Fe<sub>8</sub>O<sub>9</sub> in P-1
functional: r²SCAN+U
calculated band gap: 1.34 eV

AgW7Se16 in Cm, (001) surface
functional: r²SCAN+rVV10
surface energy γ: 0.19 J/m²

LaCoAsH in P4/nmm
functional: DFT-r2SCAN
remark: another defect is cheaper
formation energy of the most stable exchange antisite pair: 3.78 eV

Al<sub>4</sub>ZnNi<sub>2</sub>Hf in I4/mmm
functional: DFT-r2SCAN
Wulff shape elongation: 1.01
ECS flatness: 1
Wulff area fraction of the main facet family: 44 %
area-weighted mean surface energy from the Wulff construction: 1.81 J/m²
formation energy of a 5-nanometer particle: -0.326 eV per atom
sphericity of the Wulff shape: 0.94